- TeSO<sub>6</sub> [R-3], at a pressure of 1.5 GPa: DFT (LDA) atomic volume 9 Å³/atom
- sodium metagermanate [Cmc2<sub>1</sub>], (001) in-plane biaxial strain of +2.25%, no out-of-plane cell relaxation: DFT (PBEsol) hole effective mass (harmonic mean over directions) 3.370 m0, total energy per atom referenced to zero strain 5.907 meV per atom, avg. in-plane stress (+ = tension) 2.902 GPa
- Mn5Si3-type Zr<sub>5</sub>Si<sub>3</sub> [P6<sub>3</sub>/mcm]: DFT (PBE) ΔH<sub>f</sub> -0.8 eV per atom; vs measured: formation enthalpy -576.1 kJ/mol (hexagonal)
- NbSi<sub>5</sub>C<sub>6</sub> [P3m1], under biaxial strain of +1.6% in the (0001) plane: DFT (PBE) calculated VBM–CBM gap 0.0 eV
- HfTiZr<sub>2</sub>S<sub>8</sub> [C222]: DFT (r2SCAN) calculated VBM–CBM gap 0.4 eV
- Sr3HfTi2O9 [P4/mmm], -1.2% uniaxial strain along [001]: DFT (r2SCAN) total energy per atom referenced to zero strain 2.000 meV per atom, uniaxial stress (+ tensile, − compressive) -4.112 GPa
- TaVN [P4/nmm]: DFT (LDA) (remark: doubtful: it includes the strain energy of another functional's geometry) ΔH<sub>f</sub> -1.2 eV per atom
- Co<sub>2</sub>Ni<sub>2</sub>GeSi<sub>3</sub> [Pm]: DFT (PBEsol) ΔH<sub>f</sub> -0.5 eV per atom
- HgZnS<sub>2</sub> [P3m1], at a pressure of 1 GPa: Stillinger-Weber (force field) (remark: without LO-TO splitting) ω<sub>max</sub>(Γ) 456 1/cm
- Ti<sub>7</sub>TaSiC<sub>3</sub> [Cm]: DFT (PBE) length of lattice vector a 10.84 Å, lattice parameter b 6.141 Å, c-axis lattice parameter 6.288 Å, volumetric mass density 5.402 g/cm3, ⟨d<sub>NN</sub>⟩ 2.138 Å, conventional unit-cell parameter β 121.6 deg
- GaFeO<sub>3</sub> [R32], under biaxial strain of +2.4% in the (11-20) plane: CHGNet 0.3.0 (machine-learned potential) (remark: not the ground state) atomic volume 11 Å³/atom
- Li<sub>2</sub>TaNbO<sub>6</sub> [R-3], uniaxial strain ∥ [0001]: +1.6%: DFT (LDA) atomic volume 10 Å³/atom